Simulation summary

1. Pb6Se4S (C2): DFT (PBEsol) atomic volume 29 Å³ per atom
2. GaMg2Ge (R3m, rhombohedral): DFT (PBEsol) product of resistivity and electron mean free path, averaged over directions 12.45 10⁻¹⁶ Ω m², resistivity–mean free path product in the basal plane 16.84 10⁻¹⁶ Ω m², (ρλ)_c 8.190 10⁻¹⁶ Ω m², νH 0.402, longitudinal wave velocity of the polycrystalline aggregate 3.985 km/s, transverse acoustic velocity vT in polycrystalline form 1.611 km/s
3. CuGaSeTe (I212121, orthorhombic), +1.6% isotropic strain within the (100) plane: PET-OMat-S+D3(BJ) (machine-learned potential) atomic volume 25 Å³ per atom
4. Lu2Ni2Ga (Immm, orthorhombic): LDA+U+SOC DOS within ~0.2 eV of EF 0.634 states/eV per atom